monoclinic Ga₄N₆ScY (space group Cm, #8) | LDA (remark: doubtful) | hole effective mass (harmonic mean over directions): 1.450 m_e
trigonal As₂Ge₂Te₅ (space group P3̄m1, #164), uniaxial strain ∥ [112̄0]: +3%, transverse dimensions constant | GLLB-SC | hole effective mass (harmonic mean over directions): 0.158 m_e
monoclinic ordered Ba₀.₅Sr₀.₅Hf₀.₅Zr₀.₅O₃ (space group P2/m, #10), at a pressure of 6 GPa | PBE | hole effective mass (harmonic mean over directions): 1.259 m_e
cubic Cl₆CsKTe (space group F4̄3m, #216) | vdW-DF-C09 | hole effective mass (harmonic mean over directions): 1.540 m_e
orthorhombic GeCP₂H₅I₃ (space group Amm2, #38) | LAK | hole effective mass (harmonic mean over directions): 0.836 m_e
alpha-Fe2O3 (space group R-3c) | r²SCAN (remark: doubtful: the run may have ended in a false, metastable or unconverged electronic or spin state) | hole effective mass (harmonic mean over directions): 1.556 m_e | largest single-site spin moment (m_max): 4.000 Bohr magnetons [expt.: ordered moment = 5 μB (α, corundum, for Fe, approximate, neutron diffraction)]
orthorhombic GeO₆Zr₂ (space group Immm, #71), at a pressure of 4 GPa | PBEsol (remark: doubtful) | hole effective mass (harmonic mean over directions): 1.076 m_e
tetragonal ordered Hf₀.₅Zr₀.₅O₂ (space group P4̄m2, #115), under biaxial strain of +0.8% in the (001) plane | PBE (remark: doubtful) | hole effective mass (harmonic mean over directions): 1.496 m_e
trigonal AsIn₆P₅ (space group P3m1, #156) | vdW-DF-C09 (remark: doubtful: the gap is so narrow that the bands may be inverted) | hole effective mass (harmonic mean over directions): 0.086 m_e
trigonal ordered Cd₀.₂₅Mg₀.₇₅O (space group P3m1, #156) | AM05 | hole effective mass (harmonic mean over directions): 1.096 m_e
trigonal Cd₅MgS₂Se₄ (space group P3m1, #156) | PBEsol | hole effective mass (harmonic mean over directions): 0.295 m_e
orthorhombic ordered Al₂Ge₀.₅Si₀.₅S₅ (space group Pmn2₁, #31), under biaxial strain of +0.8% in the (001) plane | PBE | hole effective mass (harmonic mean over directions): 1.984 m_e | strain energy Es: 0.680 meV per atom | average in-plane stress (tensile positive): 0.819 GPa
PbWO4 (space group I41/amd) | r²SCAN | hole effective mass (harmonic mean over directions): 0.732 m_e | polycrystalline shear modulus in the Voigt-Reuss-Hill approximation: 16.47 GPa | Young's modulus E in the Hill approximation: 45.87 GPa | elastic stiffness c11: 116.4 GPa | elastic stiffness c12: 33.48 GPa
Cu2CdSnO4 (space group C2/m), -2% biaxial strain in the (001) plane | PBEsol (remark: doubtful: the gap is so narrow that the bands may be inverted) | hole effective mass (harmonic mean over directions): 2.259 m_e
monoclinic ordered Ga₀.₅Al₀.₅Sb (space group Cm, #8) | LDA | hole effective mass (harmonic mean over directions): 0.121 m_e
tetragonal BaO (space group P4/nmm, #129), constrained to the PbO lattice | r2SCAN+rVV10 (remark: doubtful) | hole effective mass (harmonic mean over directions): 1.462 m_e
tetragonal CsF₁₃P₄ (space group I4̄, #82) | PBE | hole effective mass (harmonic mean over directions): 4.342 m_e
Fe2Se3O9 (space group P63/m), +3% uniaxial strain along [0001], other dimensions held | PBEsol (remark: not the ground state; doubtful) | hole effective mass (harmonic mean over directions): 3.179 m_e
orthorhombic CO₈Si₃ (space group Cmmm, #65) | PBE | hole effective mass (harmonic mean over directions): 1.382 m_e
HfSiC2 (space group P3m1) | GLLB-SC (remark: doubtful) | hole effective mass (harmonic mean over directions): 4.073 m_e
rhombohedral In₂O₆SiZn (space group R3̄, #148), under biaxial strain of +1% in the (0001) plane | PBE (remark: doubtful) | hole effective mass (harmonic mean over directions): 1.803 m_e
CdZnSSe (space group P3m1) | r2SCAN+rVV10 | hole effective mass (harmonic mean over directions): 0.384 m_e
Mo2S3Te (space group P3m1) | r2SCAN+D3(BJ) (remark: doubtful: the gap is so narrow that the bands may be inverted) | hole effective mass (harmonic mean over directions): 0.970 m_e
calcite (CCaO₃) | r²SCAN | hole effective mass (harmonic mean over directions): 2.666 m_e